Computed values

compound & space group & system & theory & calculated band-gap energy [eV] \\
\hline
Y2Cu2Ga & No. 15 & - & rMS-RPBEl & 0.00 \\
Mg6TeSe5 & No. 12 & - & LAK & 2.05 \\
RuNi5 & Pmmn & (010) surface, 3.7 Å film & HISS & 0.00 \\
PtS2Cl2 & No. 12 & two-dimensional crystal, 1-layer-thick film & evGW0@r²SCAN & 2.34 \\
Nb3Ge2 & No. 127 & - & HSE03 & 0.00 \\
β-NaFeO2-type cadmium germanium nitride & - & - & HSEsol+SOC & 2.24 \\
TaW4Mo4 & - & (100) film, about 10 Å thick (on the ordered crystal's own axes), with Ti for the outermost Mo & DFT-HSE06 & 0.00 \\
In4AlN5 & No. 8 & - & HISS & 1.86 \\